Computed values

According to PBEsol, Y2La in P-6m2, No. 187 has a formation energy of 0.0 eV per atom.
According to PBEsol, VTaSc2O8 in I-4, No. 82 has a formation energy of -3.1 eV per atom.
At the PBE level, the (110) surface of zinc-blende GaAs in F-43m (10.2 Å film) shows a mean distance to the nearest neighbour of 2.482 Å, a distance between the film's outermost nuclei of 8.627 Å and a shortest distance between two atoms of 2.463 Å.
According to PBE, an YFeAsS(100) slab in P4/nmm, No. 129 (4.4-Å-thick slab) has an electron affinity of 5.0 eV.
At the PBEsol level, a nanosheet of rhombohedral MoS2 (1 layer thick) shows a theoretical smallest direct gap of 1.687 eV.
At the PBEsol level, a RbK2Cl3(110) slab in I4/mmm, No. 139 (6.3-Å-thick slab) shows an ionization potential of 6.1 eV.
At the PBE+D3 level, a neutral vacancy on the Cd sublattice (V_Cd) in Zn2CdO3 in P63mc, No. 186 (36 atoms/cell) (remark: doubtful: the moment doesn't fit the electron count, so bands are partly filled on this k-mesh) shows a net spin moment of the cell of 1.75 μB and a largest spin moment on one atom of 0.337 μB.
According to WC, a Mo2WNb(010) slab in Cmm2, No. 35 (9.1-Å-thick slab) (remark: doubtful: it includes the strain energy of another functional's geometry) has a surface energy of 3.2 J/m².
According to PBE+D3(BJ), the (001) surface of monteponite (CdO) (16.7-Å-thick slab) (remark: doubtful: it includes the strain energy of another functional's geometry) has a surface energy of 0.9 J/m². Experimentally, CdO (Fm-3m) has a mean surface energy of 0.5 J/m² (rough surface enthalpy from heat of dissolution of powder, heat of solution calorimetry).
At the PBE level, a neutral vacancy on the Si sublattice (V_Si) (next to 9 Si, 3 Ti and 2 Zr) in TiZrSi4 in F222, No. 22 (36-site supercell, all Δμ = 0 relative to the elemental phases) (remark: doubtful: it includes the strain energy of another functional's geometry) shows a formation energy of 2.1 eV.
At the PBE level, HfWVC3 in P3m1 shows a density of states within about 0.2 eV of the Fermi level of 0.463 states/eV per atom, a shear modulus (Hill average) of 177.7 GPa, a Young's modulus (Hill average) of 442.7 GPa, an elastic constant C11 of 504.5 GPa, an elastic constant C12 of 128.9 GPa and an elastic constant C13 of 219.8 GPa.
At the PBE level, a neutral vacancy on the Bi sublattice (V_Bi) in mullite-type Al4Bi2O9 (30 atoms/cell) shows a net spin moment of the cell of 1.008 μB and a largest spin moment on one atom of 0.330 μB.
According to r²SCAN, zinc-blende GaSb in F-43m has a volume of 29 Å³ per atom.
According to HSE06@PBE, ZnCd3Se4 in P-43m, No. 215 has a theoretical band gap of 1.4 eV.
According to PBEsol, a wurtzite GaN(10-10) slab in P63mc, No. 186 (11.0-Å-thick slab) has an ionization potential of 5.7 eV. When GaN (P63mc) is measured, the ionisation energy is 7.5 eV (p-type; sum of electron affinity and band gap).
According to r²SCANh, WMoO6 in Pc has a theoretical widest gap near the Fermi level of 2.565 eV and a theoretical gap between filled and empty levels of 2.565 eV.
At the PBEsol level, SnZrSr2O6 in C2/m, No. 12 shows a formation energy of -2.9 eV per atom.
According to PBE, strontianite (SrCO3) has a formation energy of -2.3 eV per atom. As measured, it has a formation enthalpy of -1218.7 kJ/mol (strontianite, 298 K).
At the PBEsol level, a neutral Cd-on-Te antisite (Cd_Te) (next to 1 Cd, 1 Pb and 4 Sn) in Sn3CdPb2Te6 in P4/mmm, No. 123 (24 atoms/cell) shows a mean outward shift of the defect site's first shell of neighbours of -0.023 Å and a largest shift of a host atom of 0.211 Å.
At the PBE0@PBE level, a ZnCd2STe2(010) slab in Imm2, No. 44 (8.6-Å-thick slab) shows a theoretical smallest direct gap of 2.534 eV.
According to HSE06@PBE, the (101) surface of RbInTe2 in I4/mcm (11.3 Å film) has a theoretical band gap of 2.1 eV.
At the SevenNet-l3i5 (machine-learned potential) level, the neutral Cd self-interstitial (Cd_i) in CdCaF4 in R-3m, No. 166 (24-site supercell, all Δμ = 0 relative to the elemental phases) shows a formation energy of 3.1 eV.
At the r²SCAN level, Al7Co in P2/m, No. 10 shows a theoretical band gap of 0.0 eV.
According to PBE+D3(BJ), ZrSSe in R3m, No. 160 has a volume of 23 Å³ per atom.